DFT results

formula; symmetry; case; experiment; functional; remark; result
Pt7Si4; Imm2; at 2 GPa; -; r²SCAN; -; density of states within about 0.4 eV of the Fermi energy 0.292 states/eV per atom
Cd2ZnS2Se; Imm2; -2.4% uniaxial strain along [010]; -; HSE06@PBE; -; calculated bandgap energy 2.1 eV
ordered W0.5Mo0.5Se2; No. 59; +0.5% uniaxial strain along [010]; -; MACE-MPA-0+D3(BJ) (machine-learned potential); -; mean atomic volume 21 Å³/atom
ordered Mg0.5Zn0.5SnO2; No. 129; -; -; PBE+D3(BJ); -; mean atomic volume 15 Å³/atom
Ga3 S1 Se1 Te1; -; two-dimensional structure, +1.5% biaxial strain in its plane; -; r²SCAN; -; "mean distance to the closest neighbouring atom 2.444 Å; geometric thickness (center to center of the outermost atoms) 5.148 Å; minimum first-shell coordination distance d_min of Te 2.642 Å; maximum distance from Te to its first-shell neighbors 2.685 Å"
Ag1 Ni1 Sc2 V2; No. 123; -; -; PBEsol; -; mean atomic volume 16 Å³/atom
InBiNi2O6; R3; -; -; r²SCAN; "doubtful: a missing or small moment may come from starting with too little spin, or none; without LO-TO splitting"; highest phonon wavenumber at q = 0 (without LO–TO splitting) 540 cm-1
CuPt-ordered In0.5Ga0.5P; No. 160; +2% biaxial strain in the (0001) plane; unstrained In0.5Ga0.5P (R3m): band gap = 1.8 eV (spontaneously ordered sample, approximate value); HSE06@PBE; -; calculated bandgap energy 1.0 eV
Ta2SbVO10; Pm; at 20 GPa; -; LDA; -; "a 5.980 Å; cell parameter along the b axis 3.584 Å; cell length c 6.909 Å; volumetric mass density 7.815 g/cm³; mean distance to the closest neighbouring atom 1.855 Å; minimum first-shell coordination distance d_min of O 1.767 Å"
CSi3; P3m1; +2.4% biaxial strain in the (0001) plane, other dimensions held; -; r²SCAN; -; "density of states within about 0.2 eV of the Fermi energy 0.087 states/eV per atom; average in-plane stress (σ_xx + σ_yy)/2 (tensile > 0) 6.082 GPa"
ordered AlSe0.75S0.25; No. 8; -; -; PET-OMat-S+D3(BJ) (machine-learned potential); -; "Hill shear modulus 17.80 GPa; polycrystalline Young's modulus (Hill) 44.26 GPa; ν (Hill average) 0.243"
Nb4TiN5; I4/mmm; +0.5% biaxial strain in the (100) plane; -; SevenNet-l3i5 (machine-learned potential); -; mean atomic volume 11 Å³/atom